Simulation summary

Mo(CO)(NO)* → Mo(NO)* + CO* on Mo(321); harmonic transition-state theory on rev-vdW-DF2 (remark: this method missed its lab check on barriers; a lower path, on which other bonds change too, may exist); log10(k_f/s⁻¹) at 200 °C: 4.8; log10(k_f/s⁻¹) at 300 °C: 6.3; log10(k_f/s⁻¹) at 400 °C: 7.3
Ru(CH3)Cl3* → RuCl3* + CH3* on Ru(0001); harmonic transition-state theory on RPBE//rev-vdW-DF2 (remark: further bonds break past the saddle); log10(k_f/s⁻¹) at 200 °C: 7.8; log10(k_f/s⁻¹) at 300 °C: 8.7; log10(k_f/s⁻¹) at 400 °C: 9.4; 300 °C reverse rate constant per site at unit coverages, log10(k/s⁻¹): 7.9